Computed values

* Sr2ScNbO6 (space group Fm-3m, #225): optB88-vdW (remark: without LO-TO splitting) highest optical phonon frequency at Γ 840 cm^-1